LiTlGeF6 in P312 by LC-ωPBE (remark: without LO-TO splitting) → highest-frequency Γ mode without LO–TO splitting 625 cm⁻¹
AlAsB₃N₃ in Amm2, No. 38, at 1.5 GPa by DFT (r2SCAN) → calculated band gap 0.00 eV
Cu₃SSe₃V in R3m, No. 160 by PET-OMAD-S+D3(BJ) (machine-learned potential) → V/N 19.1 Å³ per atom
NaNbSe₃ in R3̄, No. 148 by SOGGA11 → V/N 28.7 Å³ per atom
Ba₄BiBrTe₂ in I4/mmm, No. 139 by PET-OMat-S (machine-learned potential) → V/N 44.4 Å³ per atom
AlAu₂Ca in R3̄m, No. 166 by PET-OMAD-S (machine-learned potential) → minimum optical phonon frequency ω_min at the Γ point (imaginary modes negative) 81.22 cm⁻¹
Bi₂SSb₂SeTe₄ in Cm, No. 8, uniaxial [001] strain of +2% by optPBE-vdW → calculated band gap 0.37 eV
CoNb₂ in I4/mcm, No. 140 by DFT (r2SCAN) → unit-cell edge length a 6.078 Å, c-axis length 5.000 Å, crystal density 8.800 g/cm3, average nearest-neighbor distance 2.569 Å, minimum first-shell distance around Nb 2.603 Å, d_max from Nb to its first coordination shell 3.230 Å
InPt₂SbTi₂ in I4̄2d, No. 122 by DFT (r2SCAN) → V/N 19.8 Å³ per atom
BrCaO₆Tl in P312, No. 149, cell parameters taken from CaTlO₆I by DFT (r2SCAN) (remark: doubtful) → average electronic part of the relative permittivity 4.152, zero-frequency electronic refractive index (directional average) 2.038
GeSi8C in R3m by DFT-LDA → DOS within ~0.2 eV of E_F 0.066 states/eV per atom
Ca3Se2Te in P-3m1, at 2 GPa by DFT (r2SCAN) → minimum optical phonon frequency ω_min at the Γ point (imaginary modes negative) 88.54 cm⁻¹, isotropic average of the lattice thermal conductivity tensor at 300 K 8.707 W m-1 K-1, κ_lat ⊥ c at 300 K 8.608 W m-1 K-1, κ_ph ∥ c at 300 K 8.905 W m-1 K-1, direction-averaged lattice contribution to the thermal conductivity at 300 K with every element isotopically pure 9.199 W m-1 K-1